DFT results

| Crystal | Space group | System | Method | Remark | Formation energy E_f [eV] |
|---|---|---|---|---|---|
| Be4B | P4/nmm | neutral Be vacancy (11-fold site), 40-atom cell, B-rich | r²SCAN | doubtful | 1.00 |
| Al₂In₅P₄Sb₃ | Cm | neutral Sb on the In site (site 1 of 5), vs. pure elements, 42 atoms/cell | TM | doubtful: it includes the strain energy of another functional's geometry | 1.31 |